Within r2SCANh, Ca3Ag8BeV16O48 (P1, triclinic) is found to have a formation energy of -2.3 eV per atom.
La3YS6 (C2/m, monoclinic) was studied in r²SCAN, where its formation energy equals -2.4 eV per atom.
La2Ni2Ga (Immm, orthorhombic) was studied in r²SCAN, where its formation energy equals -0.5 eV per atom.
MnCo2NiAl4 (R-3m) was studied in r²SCAN, where its formation energy equals -0.5 eV per atom.
Within r²SCAN, ThCuPO (P4/nmm, tetragonal) is found to have a formation energy of -2.2 eV per atom.
Within r²SCAN, LaHfO3F (Pc, monoclinic) is found to have a formation energy of -3.9 eV per atom.
Within r²SCAN, Hf8C5 (R-3m) is found to have a formation energy of -0.9 eV per atom.
In31NbSe32 (R3m, rhombohedral) was studied in r2SCAN+rVV10, where its formation energy equals -0.6 eV per atom.
Within r2SCAN+U, Lu2Sn2O7 (Fd-3m) is found to have a formation energy of -2.9 eV per atom.
Zr2Ru4PbSn (P4/mmm) was studied in r²SCAN, where its formation energy equals -0.5 eV per atom.
Within r²SCAN, MoCrAl4 (F222, orthorhombic) (spin polarisation off) is found to have a formation energy of -0.1 eV per atom.
Within r2SCAN+rVV10, La2Pt2In (P4/mbm) is found to have a formation energy of -1.1 eV per atom.
Within r2SCAN+rVV10, 2H-BaMnO3 (P63/mmc, hexagonal) is found to have a formation energy of -2.7 eV per atom.
Within r²SCAN, Ba4O3(O2) (R-3m, rhombohedral) is found to have a formation energy of -2.4 eV per atom.
Within r2SCAN+rVV10, Cu2HfI6 (P21/c, monoclinic) is found to have a formation energy of -0.6 eV per atom.
Within r²SCAN, Zn3Sn2O7 (Cmc21, orthorhombic) is found to have a formation energy of -1.7 eV per atom.
Within r2SCAN+rVV10, MgZn3O4 (I-42m, tetragonal) is found to have a formation energy of -2.0 eV per atom.
Within r2SCAN+rVV10, SnBi (R3m, rhombohedral) is found to have a formation energy of 0.1 eV per atom.
Within r2SCAN+rVV10, Cs3Ta18W12Sn2Sb4 (C2/m, monoclinic) is found to have a formation energy of -0.1 eV per atom.
Experimentally, SiO2 (α-quartz, P3121) has a formation enthalpy of -911 kJ/mol, or -3.15 eV/atom (298 K). keatite (SiO2) was studied in r²SCAN, where its formation energy equals -3.0 eV per atom.
Within r²SCAN, Li20Al4H7F25 (R3, rhombohedral) is found to have a formation energy of -2.7 eV per atom.
BaNi2(AsO4)2 (R-3, rhombohedral) was studied in r²SCAN, where its formation energy equals -1.8 eV per atom.
Within r²SCAN, LiAuSi (F-43m, cubic) is found to have a formation energy of -0.2 eV per atom.
PrAlO3 (P21/c, monoclinic) (spin polarisation off) was studied in r²SCAN, where its formation energy equals -3.4 eV per atom.